Calculated properties

DD-PBE0 on HSE06 geometries predicts that a Ca–C defect pair (Ca_Al–C_O) in α-Al2O3 [R-3c, no. 167] (charge -1, spin 1, about C1 symmetry, nucleus: O with 4 Al at 1.85 to 1.97 Å, 2.66 Å from the atom with the most spin) has an isotropic ¹⁷O hyperfine coupling a of -16.5 MHz, an axial ¹⁷O hyperfine coupling b (A∥ = a + 2b) of -3.55 MHz, a quadrupole coupling eQVzz/h of ¹⁷O of 2.16 MHz and a net spin on the atom (in its Voronoi cell) of 0.045 electrons.
binary-encounter-Bethe (BEB) theory on G0W0 levels//ωB97X-D3(BJ) gives gaseous AlCl(PH3) (name: chloro(phosphine)aluminium) (remark: this method missed its lab check) a peak total electron-impact ionization cross section of 12.7 Å².
HSE gives N at the O site near the Al0.25Ga0.75N(0001) interface with Al2O3 on top (4.7 Å into the amorphous Al2O3 from interface 1, the Ga face, (0001), of Al0.25Ga0.75N against Al2O3, at a site bonded to 3 Al, Fermi level at the VBM of Al0.25Ga0.75N, against N2 molecules and O2 molecules) (remark: one site in one model; not checked against measurements) a formation energy (charge 0) of 5.23 eV and a formation energy (charge -1) of 6.56 eV.
r²SCAN gives an O atom (bonded to 2 In, 1 Ga and 1 Zn; 3.23 Å from the defect) at interstitial H (charge +1; as a hydroxyl; nearest metals Ga at 2.6 Å, In at 2.7 Å, In at 2.7 Å, Ga at 3.0 Å and Zn at 3.4 Å) in non-crystalline InGaZnO4 (remark: such values missed their lab check; a learned potential made the glass; includes a lasting rearrangement of the glass) a quadrupole coupling C_Q of ¹⁷O of -2.72 MHz and a field-gradient asymmetry η of 0.80.